First-principles data

Within DFT-HSE06, the Ti-N pair (Ti(Hf)–N(i)) in monoclinic hafnium oxide [P21/c] (charge 0, spin 1/2, about C1 symmetry, nucleus: O with 1 N at 1.32 Å, 1 Ti at 1.94 Å and 2 Hf at 2.54 to 2.81 Å, part of the defect, 1.32 Å from the atom with the most spin) (remark: this charge is never the stable one) is found to have a PAW-sphere p spin population of the atom of 0.299 electrons.

Within LAK with a full core hole on r²SCAN geometries, an O atom (of a hydroxyl; neighbours Zn at 2.13 Å (which has 5 O), In at 2.17 Å (6 O), In at 2.27 Å (6 O); H at 0.978 Å; 0.98 Å from the defect) at interstitial H (charge +1; as a hydroxyl; nearest metals Zn at 2.4 Å, In at 2.5 Å, Zn at 2.5 Å, In at 2.9 Å and Zn at 3.1 Å) in amorphous oxide of In and Zn in the atomic ratio 2:1 (convolved with a 1 eV broadening function, energies calibrated on the observed peak of ZnO) (remark: not checked against measurements; a learned potential made the glass) is found to have a X-ray absorption cross-section σ at O K-edge peak 1 of 3 of 1.21 Mb, a X-ray absorption cross-section σ at the 2nd of 3 O K-edge peaks of 0.94 Mb and an O K-edge XANES intensity at the top of peak 3 of 3 (as a cross section) of 0.48 Mb.

SiH2Cl2 on GaAs(110) with full OH coverage of the top Ga atoms and full H coverage of the top As atoms (one per atom) (molecular adsorbate, areal density 0.74 nm⁻²) was studied in RPBE-D3//r²SCAN+rVV10 (remark: not checked against measurements; the surface is metastable, as it has a lower form; at best metastable, as a reacted form is lower in r2SCAN+rVV10), where its energy of adsorption, negative when adsorption is favorable equals -0.48 eV.

Within ωB97M-V//ωB97X-D3(BJ), gaseous Cr(CO)3 (name: tricarbonylchromium) (remark: a ground state's spin is unsure) is found to have an adiabatic electron affinity (EA_a) of 1.11 eV.

Within r²SCAN molecular dynamics, the recoil ejection of GeF from the surface of F/Ge(100) at a coverage of 3.1 nm⁻² (substrate initially bare with p(2×2) buckled dimers) (GeF with 3 Ge-Ge bonds to the surface given 5.666 eV of translational energy straight out along the normal, its Ge starting 1.67 Å under the highest atom, single run in a 1.28 nm² cell at 0 K) is found to have a net restoring force F acting on the recoiling GeF at 15.83 fs of 2.59 eV/Å, a net restoring force F acting on the recoiling GeF at 33.5 fs of 3.20 eV/Å, a net restoring force F acting on the recoiling GeF at 53.11 fs of 1.25 eV/Å, a net restoring force F acting on the recoiling GeF at 76 fs of 1.00 eV/Å, a net restoring force F acting on the recoiling GeF at 105.42 fs of 0.91 eV/Å and a net restoring force F acting on the recoiling GeF at 134.84 fs of 0.77 eV/Å.

An In atom (bonded to 6 O; 2.75 Å from the defect) at interstitial H (charge +1; as a hydroxyl; nearest metals In at 2.6 Å, In at 2.6 Å, In at 2.8 Å, Ga at 2.8 Å and Ga at 3.0 Å) in amorphous oxide of In and Ga in the atomic ratio 2:1 was studied in LAK on r²SCAN geometries (remark: such values missed their lab check, which had only other elements; a learned potential made the glass), where its ¹¹⁵In quadrupole coupling C_Q (eQV_zz/h) equals 180 MHz.

interstitial O in amorphous Ga2O3 (at a site where it rests at charge 0 as a peroxide ion, with O bonded to Ga at 1.97 Å, Ga at 1.98 Å, and O bonded to Ga at 1.94 Å, Ga at 1.95 Å, Fermi level at the conduction band minimum, against ½O2) was studied in DFT-r2SCAN (remark: a learned potential made the glass; not checked against measurements, and a related check on crystals missed; one site in one model; includes a lasting rearrangement of the glass), where its energy of formation for charge state -2 equals -2.12 eV.

Within DFT-r2SCAN, P at an interstitial site in tantalum (Ta) [Im-3m] (energetically preferred site, P with 6 neighboring Ta, referenced to P2 gas) (remark: not checked against measurements) is found to have an energy of solution ΔE_sol (ZPE not included) of -0.84 eV and a ZPE-corrected solution energy of -0.78 eV.

Within DFT-PBEsol, a random distribution of Re on the Ti sublattice of titanium disilicide (TiSi2) [Fddd] (c = 2.9/100 per lattice site, or 9% relative to Ti sites only) is found to have a DOS at E_F of 0.27 states/(eV atom).

Within HSE06-D3(BJ)//r²SCAN+rVV10, the reaction NH3(g) → NH2* + H* (dissociative adsorption) at the two atoms of the upper terrace's last dimer (bare Si and bare Si) on clean Si(001)-(2×1) terraces separated by rebonded SB steps (cell cross-section 4.73 nm² parallel to the surface) (remark: not checked against measurements; the steps were kept buckled, though a level form with spins is lower in some methods) is found to have an adsorption energy before reaction, E(adsorbed) − E(separated) of -1.63 eV and an overall reaction energy, from the separated reactants to the product of -2.16 eV.

Within DFT-r2SCAN, zirconium nitride (ZrN) [Fm-3m] (under [111] uniaxial tensile stress) (remark: past the first instability in r2SCAN) is found to have a strain energy at 35% tensile strain of 1254.1 meV per atom, a strain energy at 37.5% tensile strain of 1411.0 meV per atom, a strain energy at 40% tensile strain of 1571.4 meV per atom, a strain energy at 42.5% tensile strain of 1733.5 meV per atom, a strain energy at 45% tensile strain of 1895.7 meV per atom and a strain energy at 47.5% tensile strain of 2055.7 meV per atom.

Ce on Al's site in YAl3N4 [Cm] (an ordered alloy, on the 2a site with 4 N neighbours at a mean 1.96 Å) was studied in r²SCAN with HSE06 band edges (remark: less sure for a partly filled d or f shell; a charge may not be stable; the host's gap may be too narrow; not checked against measurements), where its E(0/-) - E_VBM equals 3.66 eV and its E_CBM - E(0/-) equals 0.05 eV.

Within DFT-r2SCAN, an O atom (bonded to 4 Zn; 2.59 Å from the defect) at an O vacancy (charge 0; the missing O was bonded to 4 Zn; nearest metals Zn at 1.3 Å, Zn at 1.7 Å, Zn at 1.8 Å, Zn at 2.9 Å and Zn at 3.5 Å) in amorphous oxide of Ga and Zn in the atomic ratio 1:5 (remark: such values missed their lab check; a learned potential made the glass) is found to have a ¹⁷O quadrupolar coupling constant C_Q of -1.88 MHz and a η (EFG) of 0.57.

Within transition-state theory on r²SCAN+rVV10, a single N adatom on Al(110) (remark: this method missed its lab check on barriers) is found to have a site-to-site jump frequency per path along the easiest direction at 25 °C of 0.56 s⁻¹, a site-to-site jump frequency per path along the easiest direction at 100 °C of 270 s⁻¹, a site-to-site jump frequency per path along the easiest direction at 250 °C of 300000 s⁻¹ and a site-to-site jump frequency per path along the easiest direction at 400 °C of 1.5e+07 s⁻¹.

Within DFT-PBEsol, Mo-site Ga at an edge dislocation with b ∥ ⟨100⟩ in molybdenum (Mo) [Im-3m] (b = ⟨100⟩, line direction ⟨011⟩, slip plane (011), defect spacing of 8.9 Å along the line) is found to have a shortest bond length of Ga at the dislocation core of 2.53 Å, a Loewdin partial charge of the gallium atom at the dislocation core of -0.86 e, a separation between the most favourable binding site and the centre of the dislocation core of 1.6 Å and an excess Voronoi volume of its most stable site in the clean dislocation core of -6.2 %.

An O atom (bonded to Mo, and to La of the surface; one of 2 alike) of intact adsorbed MoO2Cl2 on bare hexagonal La2O3(0001) (coverage 0.83 per nm²) was studied in PBEsol ΔSCF on r²SCAN+rVV10 geometries (remark: its lab check passed, but had no case like this; the substrate's O line converged slowly; a little less sure, as it converged slowly), where its O 1s binding energy shift relative to the substrate peak equals 2.07 eV.

An N atom (in a molecule with no bond to the surface; bonded to N and C) of intact adsorbed benzotriazole on H-covered Ru(0001) (θ = 1 ML, fcc sites) (at a coverage of 0.99/nm²) was studied in r²SCAN+rVV10, where its internuclear distance of the nitrogen-nitrogen bond equals 1.29 Å, its internuclear distance of the nitrogen-carbon bond equals 1.38 Å and its Δz above the uppermost heavy atom of the adsorbate-free surface equals 3.7 Å.

Within r²SCAN+rVV10, octafluorocyclobutane adsorbed on hydroxylated rutile SnO2(110), with 4.7 terminal OH and 4.7 bridging OH per nm² (molecular adsorbate, areal density 0.78 nm⁻²) is found to have a smallest interatomic distance between non-bonded adsorbate F and surface H atoms of 2.40 Å.

The Mg-Zr pair (Mg(In)–Zr(In)) in c-indium oxide (charge +1, spin 1/2, on the In site with 6 O at a mean 2.18 Å and the In site with 6 O at a mean 2.19 Å, about C1 symmetry, nucleus: Mg with 6 O at 2.12 to 2.20 Å, part of the defect, 2.19 Å from the atom with the most spin) was studied in DD-PBE0 on HSE06 geometries, where its e²qQ/h for ²⁵Mg equals 6.14 MHz and its Voronoi atomic spin population ρ equals -0.004 electrons.

Sr-doped polar orthorhombic Hf0.5Zr0.5O2 (Pca2₁) with Sr on 3.12% of cation sites and charge-compensating vacancies on 1.56% of O sites ((111) film, +2% biaxial strain, Zr16Hf15SrO63 SQS cell, homogeneous polarization switching with polar and spacer layers interchanged) was studied in DFT-r2SCAN (remark: the same calculation in r2SCAN+rVV10 missed its lab check; another path to the same state is lower; real films switch at far lower fields), where its intrinsic coercive field from the maximum slope of the switching path, forward equals 9.7 MV/cm and its backward intrinsic coercive field (maximum-slope estimate from the switching path) equals 9.5 MV/cm.

Within DFT-r2SCAN, interstitial Br diffusion in rhombohedral lanthanum aluminate (path: the lowest for long-range travel, charge -1) (remark: an unconfirmed saddle; not checked against measurements) is found to have a migration energy barrier of 1.49 eV.

Within r²SCAN with half a core hole, an O atom (neighbours Ga at 1.82 Å (which has 4 O), Ga at 1.84 Å (4 O), In at 2.52 Å (6 O)) in amorphous oxide of In and Ga in the atomic ratio 1:2 (pristine structure from quench run 7, 1 eV line broadening, absolute energy scale set by the measured peak of ZnO) (remark: not checked against measurements; a learned potential made the glass) is found to have a X-ray absorption cross-section σ at O K-edge peak 1 of 2 of 0.83 Mb and a X-ray absorption cross-section σ at the 2nd of 2 O K-edge peaks of 1.35 Mb.

The reaction SiCl2* → SiCl* + Cl* (decomposition of an adsorbed fragment; the group's Cl moves to a surface Si atom that is two bonds from its site) bridging the two atoms of one dimer (Si and Si) on Si0.5Ge0.5(001)-(2×1) at the Si in-plane lattice parameter (ε = −2.0%), otherwise clean (cell cross-section 2.36 nm² parallel to the surface) was studied in rev-vdW-DF2//r²SCAN+rVV10 (remark: r2SCAN+rVV10 missed its lab check on barriers; may be too high, as neighbouring dimers tilt alike at a saddle; one random arrangement of the alloy), where its activation barrier equals 0.35 eV and its reverse activation energy equals 0.49 eV.

An In atom (bonded to 6 O; 2.80 Å from the defect) at interstitial H (charge -1; as a hydroxyl; nearest metals In at 2.6 Å, In at 2.7 Å, Ga at 2.7 Å, In at 2.8 Å and In at 3.0 Å) in amorphous mixed oxide of indium, gallium and zinc in the atomic proportions 2:1:2 was studied in HSE06 on r²SCAN geometries (remark: such values missed their lab check, which had only other elements; a learned potential made the glass; it may ionize in a larger cell; metals trap two of the electrons, and in HSE06 such forms are almost never as stable as charge +1; includes a lasting rearrangement of the glass), where its ¹¹⁵In quadrupole coupling C_Q (eQV_zz/h) equals -334 MHz.